Calculated properties

## Ba<sub>4</sub>N<sub>2</sub>Se [Cmcm, no. 63]
GGA-PBEsol results
lowest Γ-point phonon frequency excluding acoustic modes (imaginary reported as negative): -115.3 1/cm

## PtPd5 [P-6m2]
EAM (force field) results
lowest Γ-point phonon frequency excluding acoustic modes (imaginary reported as negative): 35.91 1/cm

## Mg<sub>2</sub>Pb<sub>3</sub>S<sub>5</sub> [R-3m, no. 166], under uniaxial strain of +1% in the [1-100] direction
GGA-PBEsol results
lowest Γ-point phonon frequency excluding acoustic modes (imaginary reported as negative): 38.89 1/cm

## Sr<sub>2</sub>MnSeO<sub>6</sub> [I4/m, no. 87]
GGA-PBEsol results
remark: not the ground state
lowest Γ-point phonon frequency excluding acoustic modes (imaginary reported as negative): -293.8 1/cm

## Sr4NiPtCu2P4 [Imm2]
GGA-PBEsol results
lowest Γ-point phonon frequency excluding acoustic modes (imaginary reported as negative): 78.78 1/cm

## trigonal silver thorium bromide (Ag2ThBr6) [P-31m, no. 162]
rVV10 results
lowest Γ-point phonon frequency excluding acoustic modes (imaginary reported as negative): 20.92 1/cm

## HfZrV<sub>2</sub>Ge<sub>2</sub> [I4mm, no. 107], cell parameters taken from HfZrNb<sub>2</sub>Ge<sub>2</sub>
r²SCAN results
lowest Γ-point phonon frequency excluding acoustic modes (imaginary reported as negative): 100.4 1/cm

## Ca<sub>3</sub>Nb<sub>2</sub>O<sub>8</sub> [C2/m, no. 12]
GGA-PBEsol results
lowest Γ-point phonon frequency excluding acoustic modes (imaginary reported as negative): 38.54 1/cm
mean clamped-ion dielectric constant: 3.743
n<sub>avg</sub> (long-wavelength limit, mean over directions): 1.935

## CdHgO<sub>2</sub> [I-42d, no. 122]
r²SCAN results
lowest Γ-point phonon frequency excluding acoustic modes (imaginary reported as negative): 34.12 1/cm

## lead zirconate titanate 50/50 [Cm, no. 8], (010)-plane biaxial strain: -3%
r²SCAN results
lowest Γ-point phonon frequency excluding acoustic modes (imaginary reported as negative): 24.87 1/cm

## Zn<sub>3</sub>Se<sub>2</sub>Te [P3m1, no. 156]
GGA-PBEsol results
lowest Γ-point phonon frequency excluding acoustic modes (imaginary reported as negative): 41.27 1/cm

## Mn<sub>2</sub>CoPt<sub>9</sub> [P-3m1, no. 164]
GGA-PBEsol results
remark: not the ground state
lowest Γ-point phonon frequency excluding acoustic modes (imaginary reported as negative): 74.49 1/cm